Calculated properties

formula	space group	system	functional	remark	separation of the zirconium–oxygen neighbours most extended by the load at 17.5% applied tensile strain [Å]	separation of the zirconium–oxygen neighbours most extended by the load at 20% applied tensile strain [Å]	separation of the zirconium–oxygen neighbours most extended by the load at 22.5% applied tensile strain [Å]	separation of the zirconium–oxygen neighbours most extended by the load at 25% applied tensile strain [Å]	separation of the zirconium–oxygen neighbours most extended by the load at 27.5% applied tensile strain [Å]	separation of the zirconium–oxygen neighbours most extended by the load at 30% applied tensile strain [Å]
ZrO2	P42/nmc	tetragonal structure, in tension along [100], other stresses relaxed	r²SCAN	past the first instability in r2SCAN	2.922	3.040	3.143	3.223	3.279	3.339